With r²SCAN, we obtain for Pt4B3 [C2/m] a net moment of 0.00 μB/atom.
Calculations on CsMnSb [P4/nmm] with GGA-PBE yield a net moment of 0.00 μB/atom.
Calculations on Eu3BN2Cl3 [C2] with r²SCAN yield a net moment of 2.33 μB/atom.
Calculations on NaLi(BF4)2 [C2/m] with r²SCAN yield a net moment of 0.00 μB/atom.
With r²SCAN, we obtain for Cs3CuBr2F3 [P2/m] a net moment of 0.00 μB/atom.
Calculations on Hf2ZrN [P63/mmc] with r²SCAN yield a net moment of 0.00 μB/atom.
Calculations on Zr2ReH6 [I4/mmm] with GGA-PBEsol yield a net moment of 0.00 μB/atom.
Calculations on Cs2CoO3 [Cmcm] with HSE yield a net moment of 0.00 μB/atom.
Calculations on LaNi5P3 [Cmcm] with GGA-PBE yield a net moment of 0.00 μB/atom.
With r²SCAN, we obtain for ScPtB2 [Pnma] a net moment of 0.00 μB/atom.
With GGA-PBE, we obtain for Hf5Ir3 [P63/mcm] a net moment of 0.00 μB/atom.
With r²SCAN, we obtain for Eu2O2S [P-3m1] a net moment of 2.40 μB/atom.
With r²SCAN, we obtain for W3MoS4I4 [R3m] a net moment of 0.00 μB/atom.
With r²SCAN, we obtain for ordered ZrCd0.5Zn0.5 [Fm-3m] a net moment of 0.00 μB/atom.
With r2SCAN+rVV10, we obtain for GdCBr [C2/m] a net moment of 0.00 μB/atom.
With GGA-PBEsol, we obtain for Rh2UO6 [P42/mnm] a net moment of 0.00 μB/atom.
With r2SCAN+rVV10, we obtain for Hg2NBr [P63/mmc] a net moment of 0.00 μB/atom.
With r²SCAN, we obtain for LaYCo4 [R3m] a net moment of 0.00 μB/atom.
Calculations on Li4FeO5 [I4/m] with r2SCAN+U yield a net moment of 0.20 μB/atom.
With r²SCAN, we obtain for Na2MnTeO6 [P21/c] a net moment of 0.30 μB/atom.
Calculations on In3Te4 [R-3m] with r2SCAN+rVV10 yield a net moment of 0.00 μB/atom.
Calculations on K2Mn3S4 [C222] with GGA-PBEsol yield a net moment of 0.56 μB/atom.
With GGA-PBE, we obtain for strontium selenogallate [P4/nbm] a net moment of 0.00 μB/atom.
With r2SCAN+rVV10, we obtain for LuInSe2 [R-3m] a net moment of 0.00 μB/atom.
With r²SCAN, we obtain for KSb(BO3)2 [R-3c] a net moment of 0.00 μB/atom.
With r²SCAN, we obtain for CsLiCd2S3 [P2221] a net moment of 0.00 μB/atom.
With r²SCAN, we obtain for Hf2Pd [I4/mmm] a net moment of 0.00 μB/atom.
Calculations on YZnSi [P-6m2] with r²SCAN yield a net moment of 0.00 μB/atom.
With GGA-PBE, we obtain for Mo2Mn4ZnAl [R-3m] a net moment of 0.37 μB/atom.
Calculations on wurtzite lanthanum nitride [P63mc] with r²SCAN yield a net moment of 0.00 μB/atom.
Calculations on Lu2Pt2Sn [P4/mbm] with GGA-PBE yield a net moment of 0.00 μB/atom.
With r2SCAN+rVV10, we obtain for CsNiWBr6 [F-43m] (remark: the magnetic order is undecided) a net moment of 0.00 μB/atom.